First-principles data

Compound	Case	Method	Remark	Result
amorphous gallium zinc oxide with an atomic Ga:Zn ratio of 1:2	O atom (bonded to 1 Ga and 3 Zn; 3.28 Å from the defect) at an O vacancy (charge +2; the missing O was bonded to 4 Zn; nearest metals Zn at 2.2 Å, Zn at 2.6 Å, Zn at 2.8 Å, Ga at 3.1 Å and Zn at 3.3 Å)	LAK on r2SCAN geometries	such values missed their lab check; a learned potential made the glass; includes a lasting rearrangement of the glass; the sign means little, as η is near 1	¹⁷O QCC (C_Q) -2.28 MHz
amorphous indium gallium oxide with an atomic In:Ga ratio of 3:1	O atom (bonded to 2 In and 1 Ga at 1.91 to 2.12 Å), defect-free, quenched sample 6	r²SCAN	such values missed their lab check; a learned potential made the glass	¹⁷O QCC (C_Q) 4.81 MHz; asymmetry parameter η of the electric field gradient tensor 0.20
amorphous In-Ga-Zn-O (In:Ga:Zn = 3:1:1)	O atom (bonded to 3 In and 1 Zn; 3.07 Å from the defect) at an O vacancy holding one H (charge +1; as H on metal; the missing O was bonded to 3 In and 1 Zn; nearest metals In at 2.1 Å, In at 2.2 Å, Zn at 2.2 Å, In at 2.4 Å and Ga at 2.9 Å)	r²SCAN	such values missed their lab check; a learned potential made the glass; the sign means little, as η is near 1	¹⁷O QCC (C_Q) 2.29 MHz; asymmetry parameter η of the electric field gradient tensor 0.90
low-density a-InGaZnO4 model with ρ = 5.24 g·cm⁻³	O atom (bonded to 1 Ga and 3 Zn; 2.73 Å from the defect) at interstitial H (charge +1; as a hydroxyl; nearest metals Zn at 2.4 Å, Zn at 2.4 Å, Zn at 2.7 Å, In at 2.8 Å and Ga at 2.9 Å)	r²SCAN	such values missed their lab check; a learned potential made the glass; includes a lasting rearrangement of the glass	¹⁷O QCC (C_Q) -2.44 MHz; asymmetry parameter η of the electric field gradient tensor 0.12
amorphous In-Ga-Zn-O (In:Ga:Zn = 3:2:1)	O atom (bonded to 3 In and 1 Ga; 2.95 Å from the defect) at an O vacancy holding two H (charge 0; as two H on metals; the missing O was bonded to 3 In and 1 Ga; nearest metals In at 2.1 Å, Ga at 2.2 Å, In at 2.4 Å, In at 2.4 Å and Ga at 3.7 Å)	r²SCAN	such values missed their lab check; a learned potential made the glass	¹⁷O QCC (C_Q) 4.81 MHz; asymmetry parameter η of the electric field gradient tensor 0.43
amorphous gallium zinc oxide with an atomic Ga:Zn ratio of 5:1	O atom (bonded to 2 Ga and 1 Zn at 1.84 to 1.96 Å), defect-free, quenched sample 5	HSE06 on r2SCAN geometries	such values missed their lab check; a learned potential made the glass	¹⁷O QCC (C_Q) 5.17 MHz
amorphous Ga-Zn oxide (Ga:Zn = 2:1)	O atom (bonded to 2 Ga and 1 Zn at 1.82 to 1.95 Å), defect-free, quenched sample 4	r²SCAN	such values missed their lab check; a learned potential made the glass	¹⁷O QCC (C_Q) 5.69 MHz; asymmetry parameter η of the electric field gradient tensor 0.38
amorphous In-Ga-Zn oxide (In:Ga:Zn = 1:4:1)	O atom (bonded to 2 Ga and 1 Zn; 3.96 Å from the defect) at an O vacancy with one H 2.5 Å away (charge +1; as H on metal; the missing O was bonded to 3 Ga; the metals nearest to the vacant site are Ga at 1.8 Å, Ga at 2.2 Å, Ga at 2.3 Å, Zn at 2.8 Å and Ga at 3.1 Å)	HSE06 on r2SCAN geometries	such values missed their lab check; a learned potential made the glass	¹⁷O QCC (C_Q) -5.09 MHz
amorphous indium zinc oxide with an atomic In:Zn ratio of 2:1	O atom (bonded to 2 In and 1 Zn; 2.10 Å from the defect) at interstitial H (charge -1; as a hydroxyl; nearest metals Zn at 2.4 Å, Zn at 2.5 Å, Zn at 2.5 Å, Zn at 2.6 Å and In at 3.0 Å)	LAK on r2SCAN geometries	such values missed their lab check; a learned potential made the glass; it may ionize in a larger cell; metals trap two of the electrons, and in HSE06 such forms are almost never as stable as charge +1	¹⁷O QCC (C_Q) 3.94 MHz
amorphous In-Ga-Zn oxide (In:Ga:Zn = 2:3:1)	O atom (bonded to 1 In and 2 Ga; 3.80 Å from the defect) at interstitial H (charge -1; as H on metal; nearest metals In at 1.9 Å, In at 2.0 Å, Ga at 2.7 Å, In at 3.1 Å and Zn at 3.2 Å)	HSE06 on r2SCAN geometries	such values missed their lab check; a learned potential made the glass; usually not the lowest form at this charge; includes a lasting rearrangement of the glass	¹⁷O QCC (C_Q) 5.34 MHz
amorphous In-Ga oxide (In:Ga = 1:2)	O atom (bonded to 2 In and 1 Ga at 1.80 to 2.16 Å), defect-free, quenched sample 4	HSE06 on r2SCAN geometries	such values missed their lab check; a learned potential made the glass	¹⁷O QCC (C_Q) 4.53 MHz
Ga2O3 with an amorphous structure	O atom (bonded to 3 Ga at 1.83 to 2.18 Å), defect-free, quenched sample 8	r²SCAN	such values missed their lab check; a learned potential made the glass	¹⁷O QCC (C_Q) 5.94 MHz; asymmetry parameter η of the electric field gradient tensor 0.36